According to optB88-vdW//rev-vdW-DF2, Ni(PF$_{3}$)$_{4}$* ⟶ Ni(PF$_{3}$)$_{3}$* + PF$_{3}$* on Ni/Si-terminated NiSi(111) with an I areal density of 3.9 atoms per nm² (supercell area of 1.54 nm²) (remark: the same calculation in rev-vdW-DF2 missed its lab check on clean surfaces' barriers) has an activation barrier from the adsorbed reactant of 1.01 eV and an energy of the transition state relative to the gas-phase reactant of 0.22 eV.

According to optB86b-vdW on r2SCAN geometries, Rh migration by the interstitial mechanism in NbB2 [P6/mmm] (remark: not checked against measurements) has a migration barrier (within the (001) plane) of 3.38 eV, a upper bound on the migration barrier (in all three dimensions) of 3.61 eV, a solution energy at the highest saddle (against bulk Rh) of 9.31 eV, an energy of the true interstitial above the lowest form, where it takes a host atom's site of 3.29 eV and a migration barrier as a true interstitial, never resting on a host atom's site of 0.15 eV.

According to DFT-r2SCAN, an O atom (bonded to 1 Ga and 3 Zn; to 1 Ga and 2 Zn without the defect; 2.96 Å from the defect) at interstitial H (charge -1; as H on metal; nearest metals Zn at 1.6 Å, Zn at 1.7 Å, Zn at 2.9 Å, Zn at 3.1 Å and Ga at 3.2 Å) in amorphous Ga-Zn oxide (Ga:Zn = 1:2) (remark: not checked against measurements; a learned potential made the glass; usually not the lowest form at this charge; without the cell's charged background, about 0.2 eV higher per unit of positive charge; with the core hole its sign may differ) has an initial-state O 1s binding-energy shift (relative to its element's mean in the defect-free film) of 0.19 eV and an initial-state O 1s binding-energy shift (relative to the same atom without the defect) of -0.02 eV.

According to optB86b-vdW on r2SCAN geometries, Sn diffusion via vacancies in hexagonal vanadium nitride [P-6m2] (substituting for N, as a complex with a vacant N site) (remark: the same calculation in r2SCAN missed its lab check; a structure wasn't relaxed in its final electronic state; an upper bound) has an activation energy of diffusion at a fixed vacancy concentration of 2.86 eV.